First-principles data

HSE run on monoclinic ZrO2 (space group No. 14), nearest-neighbor Cl_O–V_O pair, charge 0, spin 1/2, on the O site with 3 Zr at a mean 2.09 Å and the O site with 3 Zr at a mean 2.09 Å, about C1 symmetry, nucleus: Zr with 6 O at 2.03 to 2.32 Å, 4.01 Å from the atom with the most spin finished: net spin on the atom (in its Voronoi cell) = -0.051 electrons, net s spin on the atom (in its PAW sphere) = -0.006 electrons, net p spin on the atom (in its PAW sphere) = -0.001 electrons, net d spin on the atom (in its PAW sphere) = -0.028 electrons